wurtzite Al0.67Sc0.33N with Ca on 2.08% of the cation sites and O on 2.08% of the anion sites, stress-free, one quasi-random Al31Sc16CaN47O cell / DFT (LDA) / longitudinal acoustic velocity along c (open circuit): 8.45 km/s
wurtzite AlN doped with 8.33% B on the cation sites, film orientation (0001), -2% biaxial strain, Al44B4N48 simulation cell, one quasi-random structure / DFT (r2SCAN) (remark: not checked against measurements) / longitudinal acoustic velocity along c (open circuit): 11.57 km/s
wurtzite-type GaN with scandium on 25% of the cation sites, filling adjoining basal planes sequentially, relaxed lattice, Ga36Sc12N48 simulation cell / r2SCAN+rVV10 (remark: not checked against measurements) / longitudinal acoustic velocity along c (open circuit): 7.85 km/s
wurtzite GaN doped with 33.3% Sc on the cation sites, film orientation (0001), 0% biaxial strain, Ga32Sc16N48 simulation cell, one quasi-random structure / r2SCAN+rVV10 (remark: not checked against measurements) / longitudinal acoustic velocity along c (open circuit): 7.12 km/s
wurtzite AlN doped with 25% Er on the cation sites, fully relaxed Al36Er12N48 supercell, one special quasi-random structure / DFT-PBEsol / longitudinal acoustic velocity along c (open circuit): 7.25 km/s
wurtzite GaN doped with 16.7% Lu on the cation sites, film orientation (0001), +1% biaxial strain, Ga40Lu8N48 simulation cell, one quasi-random structure / DFT (r2SCAN) (remark: not checked against measurements) / longitudinal acoustic velocity along c (open circuit): 6.57 km/s
boron- and yttrium-codoped wurtzite AlN, with 16.7% and 16.7% of cation sites occupied, respectively, fully relaxed Al32B8Y8N48 supercell, one special quasi-random structure / DFT (LDA) / longitudinal acoustic velocity along c (open circuit): 9.16 km/s
wurtzite AlN doped with 8.33% Y on the cation sites, film orientation (0001), -2% biaxial strain, Al44Y4N48 simulation cell, one quasi-random structure / DFT (r2SCAN) (remark: not checked against measurements) / longitudinal acoustic velocity along c (open circuit): 10.44 km/s
wurtzite AlN doped with 2.08% B on the cation sites, fully relaxed Al47BN48 supercell, one special quasi-random structure / DFT-PBEsol / longitudinal acoustic velocity along c (open circuit): 10.88 km/s
wurtzite AlN with Li on 4.17% of the cation sites and Ta on 4.17% of the cation sites, stress-free, one quasi-random Al44Li2Ta2N48 cell / r2SCAN+rVV10 / longitudinal acoustic velocity along c (open circuit): 9.94 km/s
wurtzite ZnO doped with 25% Be on the cation sites, fully relaxed Zn36Be12O48 supercell, one special quasi-random structure / DFT (r2SCAN) (remark: not checked against measurements) / longitudinal acoustic velocity along c (open circuit): 6.93 km/s
Ti-doped wurtzite Al0.75Sc0.25N with Ti on 12.5% of cation sites and charge-compensating vacancies on 4.17% of cation sites, fully relaxed Al28Sc12Ti6N48 supercell, one special quasi-random structure / r2SCAN+rVV10 / longitudinal acoustic velocity along c (open circuit): 8.28 km/s